r2SCAN predicts that K2Ba3Nb2Re2O13 (space group Amm2) has a maximum atomic magnetic moment μ_max of 1.09 μB and a net magnetization of 0.00 T.
r2SCAN predicts that SrCoPd (space group P4mm) has a maximum atomic magnetic moment μ_max of 2.04 μB and a magnitude of the spin polarisation P at the Fermi energy of 39 %.
r2SCAN predicts that FeCoAl2 (space group P2/m) has a maximum atomic magnetic moment μ_max of 2.05 μB, a net magnetization of 0.00 T, a magnitude of the spin polarisation P at the Fermi energy of 0.00 % and an energy of the lowest non-ferromagnetic order relative to the ferromagnetic state of -9 meV per magnetic atom.
r2SCAN gives Ni7Fe10O24 (space group C2/m) a maximum atomic magnetic moment μ_max of 3.69 μB and an energy of the lowest non-ferromagnetic order relative to the ferromagnetic state of -261 meV per magnetic atom.
r²SCAN+U predicts that Ni2IrO5 (space group Pnna) has a maximum atomic magnetic moment μ_max of 1.44 μB, a net magnetization of 0.20 T and a magnitude of the spin polarisation P at the Fermi energy of 40 %.
r2SCAN gives Cu2IrO5 (space group Pnna) a maximum atomic magnetic moment μ_max of 0.42 μB, a net magnetization of 0.00 T and a magnitude of the spin polarisation P at the Fermi energy of 0.00 %.
r2SCAN predicts that LiCuFeNbO5 (space group C2) has a maximum atomic magnetic moment μ_max of 3.59 μB, a net magnetization of 0.00 T and an energy of the lowest non-ferromagnetic order relative to the ferromagnetic state of -348 meV per magnetic atom.
r2SCAN gives Ba3FeTiN4 (space group Cmce) a maximum atomic magnetic moment μ_max of 2.48 μB, a net magnetization of 0.00 T and an energy of the lowest non-ferromagnetic order relative to the ferromagnetic state of -411 meV per magnetic atom.
r²SCAN+rVV10 predicts that Bi2ZnFe2O7 (space group P21) has a maximum atomic magnetic moment μ_max of 3.61 μB, a net magnetization of 0.00 T and an energy of the lowest non-ferromagnetic order relative to the ferromagnetic state of -158.9 meV per magnetic atom.
r²SCAN+rVV10 gives LaBiRuO5 (space group Pnma) a maximum atomic magnetic moment μ_max of 0.94 μB, a net magnetization of 0.00 T and an energy of the lowest non-ferromagnetic order relative to the ferromagnetic state of -54 meV per magnetic atom.
r2SCAN gives Ag2Cu2FeGa3Se8 (space group P-4m2) a maximum atomic magnetic moment μ_max of 3.47 μB, a net magnetization of 0.00 T and an energy of the lowest non-ferromagnetic order relative to the ferromagnetic state of -359 meV per magnetic atom.
r²SCAN+rVV10 predicts that Mg2CoSe3 (space group P-3m1) (remark: the magnetic order is undecided) has a maximum atomic magnetic moment μ_max of 2.47 μB and a net magnetization of 0.00 T.